Computed values

r²SCAN gives B31 nickel monosilicide (at 4 GPa) a maximum distance from Si to its first-shell neighbors of 2.627 angstrom and a relative volume change of -2.127 %.

PBEsol predicts that SnSi3O8 (space group C2) (at 9 GPa) has a maximum distance from Si to its first-shell neighbors of 1.644 angstrom and a relative volume change of -27.95 %.

PBEsol predicts that TaWSi4 (space group Cmmm) (-1.5% uniaxial strain along [001]) has a maximum distance from Si to its first-shell neighbors of 2.675 angstrom and a mean lateral strain ε_lat of 0.197 %.

PBEsol predicts that ordered Ge0.25Si0.75O2 (space group Cmmm, #65) (+1.6% biaxial strain in the (001) plane) has a maximum distance from Si to its first-shell neighbors of 1.888 angstrom and an εzz (z normal to the (001) plane) of -0.819 %.

PBE predicts that ordered Sn1.5Ge0.5SiN4 (space group Pm, #6) (-0.8% biaxial strain in the (010) plane) has a maximum distance from Si to its first-shell neighbors of 1.839 angstrom and an εzz (z normal to the (010) plane) of 0.381 %.

PBE gives Ni4GeSi3 (space group Pm) (at 16 GPa) a maximum distance from Si to its first-shell neighbors of 2.652 angstrom and a relative volume change of -8.075 %.

PBEsol predicts that Nb1 Si6 W2 (space group C222, #21) has a maximum distance from Si to its first-shell neighbors of 2.733 angstrom.

PBE predicts that PtNiSi2 (space group Pmc21) (-1.5% biaxial strain in the (100) plane) has a maximum distance from Si to its first-shell neighbors of 2.767 angstrom and an εzz (z normal to the (100) plane) of 1.712 %.